compound & symmetry & case & functional & remark & result \\
\hline
(110) surface of CuCl & - & ligand transfer Cl* + Al(CH3)3 → CH3* + AlCl(CH3)2, which hands CH3 to a top Cu atom (originally bonded to 3 Cl), surface unit cell of 1.60 nm² & r2SCAN+rVV10 & not checked against measurements; the whole slab distorted, so it may not be the real surface & ΔE_min of the bound states found relative to the separated reactants -0.95 eV \\
layered hexagonal AlN co-doped with 8.33 cat% Mg and 8.33 cat% Hf, held flat & - & ε_xx = ε_yy = -1% referred to the wurtzite phase's (0001) plane, one SQS realization, Al40Mg4Hf4N48 & PBEsol & not checked against measurements & energy above the wurtzite film 361.1 meV per formula unit \\
InGaZnO4 (amorphous) & - & O atom (bonded to 2 Ga and 1 Zn; to 1 In, 2 Ga and 1 Zn without the defect; 3.20 Å from the defect) at interstitial H (charge +1; as a hydroxyl; nearest metals Ga at 2.6 Å, In at 2.7 Å, In at 2.7 Å, Ga at 3.0 Å and Zn at 3.4 Å) & r2SCAN & not checked against measurements; a learned potential made the glass; includes a lasting rearrangement of the glass; without the cell's charged background, about 0.2 eV higher per unit of positive charge; with the core hole its sign may differ & O 1s BE shift (initial state only) vs. mean O BE of the defect-free film 0.23 eV; initial-state chemical shift of the O 1s XPS binding energy from the same atom's defect-free value -0.59 eV \\
InN(0001) surface with hydrogen adatoms & - & reaction NH3(g) + H* → NH2* + H2(g) (exchange with a surface group; the molecule's H atom bonds to the surface group's H atom, and the rest of the molecule stays on the surface) at a surface In atom, 0.75 ML H coverage, 1.30 nm² surface cell & RPBE//r2SCAN+rVV10 & not checked against measurements; a higher saddle may lie on the way; the barrier may be largely the molecule's release from another site; the saddle covers only a later part of the step; the saddle covers only part of the step; the saddle may be that of another motion & barrier for the back reaction of the adsorbed products 0.33 eV \\
SnSSe/ZrS2 heterobilayer (top/bottom) in AbC/CaB stacking, upper layer S-Sn-Se bottom to top & - & stacking listed bottom to top, anions in uppercase, layers strained to a common in-plane lattice constant & LDA & not checked against measurements & E_rel (reference: AbC AbC stacking) 77.14 meV per unit cell; interlayer distance between facing atomic planes 3.440 Å; electrostatic potential difference (vacuum above minus vacuum below) 469.0 mV \\
AlN & - & vacant nitrogen site next to a germanium dopant on an aluminum site (Vac_N–Ge_Al), charge -1, spin 1/2, about Cs symmetry, nucleus: Al with 3 N at 1.94 to 1.98 Å, with the most spin & r2SCAN on HSE06 geometries & this charge is never the stable one; the isotropic part lacks core polarization & a_iso(²⁷Al) 79.8 MHz; b(²⁷Al) = (A_∥ − A_iso)/2 8.25 MHz \\
monoclinic HfO2 & P21/c & interstitial hydrogen next to a tungsten dopant on a hafnium site (H_i–W_Hf), charge 0, spin 1/2, about C1 symmetry, nucleus: W with 1 H at 1.64 Å and 7 O at 2.01 to 2.23 Å, part of the defect and with the most spin & PBEsol on HSE06 geometries & - & Voronoi atomic spin population ρ 0.707 electrons \\
Ge(100)-(2×1), with one OH and one H on each dimer, and every OH on the same side of the row & - & C atom (in C8H24N4Ta; bonded to 3 H and N; one of 8 alike) of the adsorbed product of the step O-H* + Ta(NMe2)5 → O-Ta(NMe2)4* + HNMe2, coverage 0.78 per nm² & PBEsol ΔSCF on r2SCAN+rVV10 geometries & not checked against measurements; the product may have lower forms & C 1s XPS binding-energy shift relative to C bonded to 3 H and N in gas-phase pentakis(dimethylamino)tantalum -0.49 eV \\
an O vacancy near the interface of Al2O3 on In-terminated InP(001) & - & 3.5 Å into the amorphous Al2O3 from interface 1, the upper cation-terminated (001) face of InP against Al2O3, at a site bonded to 3 Al & HISS & one site in one model; a metastable level in HSE06; the same calculation in HSE06 missed its lab check & ε(+1/0) − E_VBM, InP 1.08 eV \\
a-Ga-Zn-O (cation ratio Ga:Zn = 1:2) & - & Zn atom (with a share of the trapped electrons; neighbours O at 1.98, 2.01 and 2.09 Å; nearest metal Ga at 2.46 Å; 1.54 Å from the defect) at an O vacancy (charge 0; the missing O was bonded to 1 Ga and 2 Zn; nearest metals Ga at 1.5 Å, Zn at 1.5 Å, Zn at 1.9 Å, Ga at 3.0 Å and Zn at 3.3 Å) & r2SCAN ΔSCF & not checked against measurements; a learned potential made the glass & Zn 2p core-level binding energy shift relative to the Zn average in the defect-free film -0.07 eV \\
the aqueous equilibrium [Co(C2H7NO)(H2O)4]³⁺ + C2H7NO ⇌ [Co(C2H7NO)2(H2O)2]³⁺ + 2 H2O & - & ligand, in any protonation state: ethanolamine & ωB97M-V/SMD//B3LYP-D4 with 12 explicit outer waters plus a DLPNO-CCSD(T) correction found without them & the same calculation in ωB97M-V/SMD missed its lab check; the method's mean absolute error on like measurements is 2.3 log units & common logarithm of the equilibrium binding constant at 25 °C 13.9 \\
hydroxyl-terminated bixbyite Y2O3(111) with 3.1 bridging OH groups per square nanometer & - & surface O atom (bonded to 3 Y, and to Ti of the adsorbate; 1.0 Å below the adsorbate-free surface's top heavy atom) beside the adsorbed product of the step O-H* + TiCl4 → O-TiCl3* + HCl, 0.52 nm⁻² coverage & r2SCAN on r2SCAN+rVV10 geometries & the product may have lower forms & ground-state partial charge on O from Bader analysis -1.34 e; QTAIM charge of O in the presence of the core hole, including the hole's charge -0.83 e \\
amorphous Si2N2O with 1.7 NH2, 3.4 OH and 3.4 NH per nm² & - & etch step (*N)(*O)2Si(OH) + H2O(g) + H2O(g) → (*O)2Si(OH)2 + *NH + H2O(g) (H2O breaking the Si-N back bond, with a second H2O as the proton's relay), at the Si that starts bonded to O at 1.62, O at 1.63, O at 1.63 and N at 1.71 Å, whose 1.71 Å bond breaks, 1.18 nm² cell & r2SCAN+rVV10 & one patch of a glass that a learned potential made; one site of one small amorphous model; the surface is metastable, as it has a lower form & Si-O distance at the transition state (a bond that the reaction forms) 1.78 Å; O-H distance at the transition state (a bond that the reaction forms) 1.32 Å; N-H distance at the transition state (a bond that the reaction forms) 1.46 Å; O-H distance at the TS (shorter of the two bonds cleaved) 1.09 Å; O···H distance in the TS, longer of the two bonds that break 1.12 Å; scissile Si–N bond length in the transition structure 1.98 Å \\
CO adsorbed on Si-terminated Mo3Si(110) precovered with 3.0 CO per nm² & - & 1.35 nm² surface supercell & rev-vdW-DF2 & this method missed its lab check on clean surfaces & adsorption energy, with more negative values meaning stronger binding -1.65 eV; adsorption energy difference from the bare surface (positive if weaker) 0.03 eV \\
clean c-TaN(100) with a distorted structure & - & F atom (bonded to Ta of the surface; one of 2 alike) of reacted CF2 (split into C (on N and Ta) and 2 × F (on Ta)), 0.65 nm⁻² coverage & PBEsol ΔSCF on r2SCAN+rVV10 geometries & not checked against measurements; the thin slab distorts; the surface is metastable, as it has a lower form; the slab is probably too thin, so it may be 0.4 eV off; other products may be lower & F 1s binding energy shift relative to F bonded to C in gas-phase CF2 (work function of the adsorbate-free surface added) -7.80 eV \\
pristine (0001) facet of Co & - & ordered monolayer of the alkyne C12H5F17 (R-C≡CH → RCC* + ½ H2, R = 1H,1H,2H,2H-perfluorodecyl), coverage 3.81 molecules nm⁻², 2 per surface cell & optB88-vdW on rev-vdW-DF2 geometries & not checked against measurements; noisy by about 0.05 eV & work function Φ of the uncoated substrate 5.24 eV \\
(Ca, Ge)-codoped AlN in the rocksalt structure (4.17% and 4.17% of cation sites, respectively) & - & fully relaxed, single Al44Ca2Ge2N48 SQS & r2SCAN+rVV10 & - & V per cation 16.98 Å3 \\
gas-phase protolysis NbH3Cp2 + N2H4 → NbH2(NH2NH)Cp2 + H2 & - & - & ωB97X-D3(BJ) & - & R_Nb–H (reacting bond in reactant 1) 1.74 Å; Mayer's bond order for the reacting niobium-hydrogen bond in the first-listed reactant 0.85; Hirshfeld stockholder charge of the first reactant's niobium atom 0.41 e; internuclear distance of the reacting H–N bond in the second reactant 1.02 Å; BO_Mayer(H–N) of the reacting bond in reactant 2 0.99 \\
pristine ruthenium (0001) substrate & - & Hf atom (bonded to 4 O, and to Ru of the surface) of intact adsorbed Hf(OEt)4, 0.63 nm⁻² coverage & RPBE ΔSCF on r2SCAN+rVV10 geometries & its lab check passed, but had no case like this; its calibration, in a metal, may not carry over; less sure for a transition metal in a compound & BE(Hf 4f7/2) relative to the Fermi edge with single-line experimental calibration 15.13 eV \\
amorphous In-Ga-Zn oxide (In:Ga:Zn = 3:2:1) & - & O atom (bonded to 2 In and 1 Ga; 3.31 Å from the defect) at an O vacancy holding one H (charge -1; as H on metal; the missing O was bonded to 2 In and 1 Ga; nearest metals Ga at 1.7 Å, In at 1.8 Å, In at 2.2 Å, Ga at 3.1 Å and Ga at 3.4 Å) & r2SCAN & such values missed their lab check; a learned potential made the glass; it may ionize in a larger cell; metals trap two of the electrons, and in HSE06 such forms are almost never as stable as charge +1 & C_Q(¹⁷O) 5.58 MHz; electric field gradient asymmetry parameter 0.28 \\
gas-phase formation of MoO2(CH3CH2O)Cl and HCl from MoO2Cl2 and CH3CH2OH by protonolysis & - & - & transition-state theory with Eckart tunneling on PBE0-D3(BJ)//ωB97X-D3(BJ) & the same calculation in ωB97M-V missed its lab check on rates & log10 rate constant (cm3 molecule-1 s-1, 100 °C, high-P limit) -17.7; log10 rate constant (cm3 molecule-1 s-1, 200 °C, high-P limit) -17.2; log10 rate constant (cm3 molecule-1 s-1, 300 °C, high-P limit) -16.8; log10 rate constant (cm3 molecule-1 s-1, 400 °C, high-P limit) -16.5 \\
layered hexagonal AlN alloyed with Y (33.3% of the cation sublattice), flat layers imposed & - & ε_xx = ε_yy = 0% referred to the wurtzite phase's (0001) plane, one SQS realization, Al32Y16N48 & HSE06 on r2SCAN+rVV10 geometries & this method missed its lab check & theoretical E_g (counting any defect levels) 2.76 eV \\
ordered Hf0.5Zr0.5O2 & Pc & fluorine dopant on an oxygen site next to an aluminum dopant on a zirconium site (F_O–Al_Zr), polar orthorhombic phase, Hf and Zr in alternate (001) planes, charge +1, spin 1/2, on the O site with 2 Hf and 1 Zr at a mean 2.11 Å, about C1 symmetry, nucleus: F with 2 Hf at 2.11 to 2.26 Å and 1 Al at 2.29 Å, part of the defect, 2.92 Å from the atom with the most spin & PBEsol on HSE06 geometries & a lower, rearranged state exists; in a test radical the isotropic part was over 25% off the all-electron value & isotropic ¹⁹F hyperfine coupling constant -5.91 MHz; ¹⁹F dipolar hyperfine coupling T (A∥ = A_iso + 2T) 2.07 MHz \\
sulfur vacancy with an added fluorine atom near the interface of amorphous HfO2 deposited on monolayer MoS2 & - & 1.5 Å from interface 1, on the MoS2 monolayer side & HSE06+D3(BJ) & one site in one model; not checked against measurements & binding energy (positive if bound) relative to interstitial F 0.3 Å into the monolayer MoS2 (Fermi level at the VBM of monolayer MoS2) 2.72 eV; binding energy (positive if bound) relative to interstitial F 0.3 Å into the monolayer MoS2 (Fermi level at mid-gap of monolayer MoS2) 0.79 eV; binding energy (positive if bound) relative to interstitial F 0.3 Å into the monolayer MoS2 (Fermi level at the CBM of monolayer MoS2) -1.21 eV \\
Ge,Sn-codoped polar orthorhombic ZrO2 (Pca2₁) with 3.12% Ge and 3.12% Sn on the cation sites & - & at zero stress, single quasirandom Zr30GeSnO64 supercell without domain walls, tensor axes: 1 long axis, 3 along P (P = 0 in fluorite) & LDA & not checked against measurements & piezoelectric strain coefficient d33 -3.6 pm/V; piezoelectric strain coefficient d31 -2.5 pm/V; piezoelectric strain coefficient d32 -2.9 pm/V; piezoelectric strain coefficient d15 -3.1 pm/V; piezoelectric strain coefficient d24 9.8 pm/V; effective piezoelectric coefficient d33,f of a clamped film along c -5.35 pm/V \\
α-Al2O3 & R-3c & Au on Al's site, charge -1, spin 1/2, about C1 symmetry, nucleus: Au with 6 O at 2.05 to 2.42 Å, part of the defect and with the most spin & HSE06 & - & Voronoi atomic spin population ρ 0.572 electrons; s-projected spin magnetization within the atom's PAW sphere -0.011 electrons; p contribution to the site's PAW-sphere spin magnetisation 0.002 electrons; integrated d spin density inside the atomic PAW sphere 0.574 electrons \\
breaking of the Hf–O bond of cluster Hf(OH)3–OY(OH)2(H2O) (model of doped or mixed HfO2) by HF2⁻ ions in water & - & plus 3 explicit H2O, etchant conc. 1 M, route beginning with attachment of the incoming group to the metal & ωB97M-V/C-PCM//B3LYP-D4 & this method missed its lab check; includes the metal's uptake of water; the metal may hold too few waters; forms with a further bridge, which can be much lower, were left out & relative free energy of TS2 at 25 °C (Hf-F bond formation, separated reactants taken as zero) -160.5 kJ mol⁻¹; ΔG(IM2) relative to isolated reactants (bond unbroken, new metal-bound group other than H₂O, T = 25 °C) -245.1 kJ mol⁻¹; ΔG‡ for Hf-O bond cleavage via TS3 measured from the separated reactants at 25 °C -174.3 kJ mol⁻¹ \\
amorphous In-Zn oxide (In:Zn = 1:1) & - & O atom (bonded to 3 In and 1 Zn; 3.50 Å from the defect) at an O vacancy holding one H (charge +1; as H on metal; the missing O was bonded to 3 In and 1 Zn; nearest metals Zn at 1.8 Å, In at 2.2 Å, In at 2.3 Å, In at 2.8 Å and In at 2.9 Å) & LAK on r2SCAN geometries & such values missed their lab check; a learned potential made the glass & C_Q(¹⁷O) 2.91 MHz \\
monoclinic (P21/c) ZrO2 where Y and Gd occupy 3.12% and 3.12% of the cation sites and compensating vacancies occupy 1.56% of the O sites & - & fully relaxed, single Zr30YGdO63 SQS & r2SCAN & - & average low-frequency dielectric constant at constant strain 19.8; smallest principal static relative permittivity, strain-clamped 16.8; middle eigenvalue of the static dielectric tensor at fixed strain 20.4; largest eigenvalue of the static dielectric tensor at fixed strain 22.1 \\
magnesium and vanadium co-doped zinc blende AlN, 8.33 at.% Mg and 4.17 at.% V on the cation sublattice & - & fully relaxed, single Al42Mg4V2N48 SQS & r2SCAN+rVV10 & not checked against measurements & ΔE relative to wurtzite 91.2 meV per formula unit \\
the gas-phase ligand exchange GeH4 + Al(C2H5)3 → GeH3CH2CH3 + AlH(C2H5)2 & - & - & ωB97X-D3(BJ) & - & R_Ge–H (reacting bond in reactant 1) 1.53 Å; Mayer's bond order for the reacting germanium-hydrogen bond in the first-listed reactant 0.96; Hirshfeld stockholder charge of the first reactant's germanium atom 0.24 e; internuclear distance of the reacting Al–C bond in the second reactant 1.96 Å; BO_Mayer(Al–C) of the reacting bond in reactant 2 1.03; charge on the aluminum centre in the second reactant by Hirshfeld partitioning 0.57 e \\
complex of one nitrogen vacancy and 2 hydrogen atoms near the interface of Al2O3 on GaN(0001) & - & Ga-face GaN(0001)/Al2O3, interface no. 1, 1.5 Å on the GaN side & HSE06 & one site in one model; an unsure charge correction; not checked against measurements & total binding energy with respect to 2 isolated H atoms (positive = stable), with the charge state held at -3 4.77 eV \\